Computed values

Task: estimate the EAM (force field) result for FePd$_{3}$Ag (Cmcm).
Answer: atomic volume 14.6 Å^3/atom

Q: What does r2SCAN+D3(BJ) give for HfW$_{2}$S$_{8}$ (P$\bar{3}$m1)?
A: The atomic volume is 25.3 Å^3/atom.